Crystal; Space group; System; Theory; Remark; Density of states within about 0.2 eV of the Fermi level [states/eV per atom]
Sc2HfCu; -; (110) film, about 9 Å thick (on the ordered crystal's own axes), with Au for the outermost Cu; HSE06; -; 0.789
Sr5CaZn4; P4/mmm; (110) surface, 8.2 Å film; r2SCAN; -; 0.882
Y-Au-Al compound YAu₈Al₂; C2/m; (110) surface, thickness t = 4.0 Å; PBEsol; -; 0.418
Sc-Ag-Sn compound Sc₆Ag₅Sn; Immm; (001) surface, thickness t = 7.2 Å; HSE06; -; 0.721
calcium platinum silicide CaPt₃Si; I4mm; (100) surface, thickness t = 6.0 Å; r2SCAN+SOC; -; 0.303
Pd-Au-Bi compound Pd₂Au₂Bi; -; film, in (100) orientation,, about 14 Å thick, orientation given in the ordered crystal's axes, with platinum in place of the outermost gold; HSE12; doubtful: the cells may differ in a second way, such as a distortion that only some of them made, so their differences needn't come from the stated change; 0.340
(010) Ta₂NbAsP₂ surface; Amm2; thickness t = 14.9 Å; HSE06; -; 0.192
Ag-Cu-Al compound Ag₃CuAl₂; -; film, in (110) orientation,, ~9 Å thick, indexed on the ordered crystal's axes; PBEsol; doubtful; 0.314